We ran r2SCAN on SrCa3Au6Ag2 (space group F222) and found that its mean separation ⟨d⟩ between calcium and its 12 closest neighbors is 3.272 Å.